{"formula": "In0.4375Ga0.5625As/In0.4375Al0.5625P on In0.25Ga0.75As(001)", "xc": "HSE06 + spin-orbit coupling", "electron barrier from the first layer into the second [eV]": 0.470, "hole barrier from the first layer into the second [eV]": 0.757, "theoretical first layer's gap [eV]": 0.747, "theoretical second layer's gap [eV]": 1.97}
{"formula": "AlAs0.625P0.375/ZnSe0.9375Te0.0625 on Ge(110)", "xc": "HSE06 + spin-orbit coupling", "remark": "this method failed a lab check: barrier for electrons", "electron barrier from the first layer into the second [eV]": -0.0404}
{"formula": "ZnSe/Hg0.375Zn0.4375Cd0.1875S grown on GaAs(001)", "xc": "HSE06 + spin-orbit coupling", "electron barrier from the first layer into the second [eV]": -0.955, "hole barrier from the first layer into the second [eV]": 0.357, "theoretical first layer's gap [eV]": 2.32, "theoretical second layer's gap [eV]": 1.72}
{"formula": "In0.5Ga0.5As/In0.5Al0.25Ga0.25As on InP(001)", "xc": "HSE06 + spin-orbit coupling", "electron barrier from the first layer into the second [eV]": 0.227, "hole barrier from the first layer into the second [eV]": 0.134, "theoretical first layer's gap [eV]": 0.652, "theoretical second layer's gap [eV]": 1.01}
{"formula": "In0.3125Ga0.6875As0.375Sb0.625/AlAs0.5Sb0.5 grown on InAs(001)", "xc": "HSE06 + spin-orbit coupling", "electron barrier from the first layer into the second [eV]": 0.553, "hole barrier from the first layer into the second [eV]": 0.491, "theoretical first layer's gap [eV]": 0.308, "theoretical second layer's gap [eV]": 1.35}
{"formula": "CdSe/Zn0.3125Cd0.25Mg0.4375Se grown on InP(001)", "xc": "HSE06 + spin-orbit coupling", "electron barrier from the first layer into the second [eV]": 0.738, "hole barrier from the first layer into the second [eV]": 0.437, "theoretical first layer's gap [eV]": 1.30, "theoretical second layer's gap [eV]": 2.48}
{"formula": "In0.5Ga0.5As/Al0.3125Ga0.6875As0.75Sb0.25 grown on In0.25Al0.75As(001)", "xc": "HSE06 + spin-orbit coupling", "electron barrier from the first layer into the second [eV]": 0.595, "hole barrier from the first layer into the second [eV]": -0.0303, "theoretical first layer's gap [eV]": 0.727, "theoretical second layer's gap [eV]": 1.29}
{"formula": "In0.75Ga0.25As0.4375P0.5625/In0.375Al0.625As0.75P0.25 on InP(001)", "xc": "HSE06 + spin-orbit coupling", "electron barrier from the first layer into the second [eV]": 0.650, "hole barrier from the first layer into the second [eV]": 0.102, "theoretical first layer's gap [eV]": 0.999, "theoretical second layer's gap [eV]": 1.75}